Computed values

HSE06 run on CsNa2ScP2O8 (space group P-3m1) finished: theoretical band gap = 6.09 eV
HSE06 run on Ga2InAsSb2 (space group Imm2), +4.5% [001] uniaxial strain, lateral dimensions fixed finished: theoretical band gap = 0.00 eV
rVV10 run on orthorhombic Sb2Se3 (space group Pnma), +2% axial strain in the [001] direction finished: theoretical band gap = 0.81 eV [experiment: unstrained Sb2Se3 (orthorhombic, Pnma): band gap 1.2 eV (0 K, approximate)]
HSE06 run on chalcopyrite ZnGeSb2 finished: theoretical band gap = 0.49 eV
HSE06 run on MgSnCu3Ag (space group R3m) finished: theoretical band gap = 0.00 eV
HSE06 run on MgSnS2 (space group R-3m), under 2 GPa finished: theoretical band gap = 0.30 eV
WC run on AlSc3Ru2 (space group P4/mmm), in the MgSc3Ru2 lattice finished: theoretical band gap = 0.00 eV
r2SCAN run on CdZn3W4Se16 (space group P2) finished: theoretical band gap = 0.00 eV
M06-SX run on C9Si (space group R3m) finished: theoretical band gap = 2.07 eV
HISS run on In2AlGaSe4 (space group I-42m) finished: theoretical band gap = 0.00 eV
HISS+SOC run on MgHgSnPbP4 (space group I-4) finished: theoretical band gap = 1.20 eV
HISS run on Y2GeS (space group R-3m) finished: theoretical band gap = 0.00 eV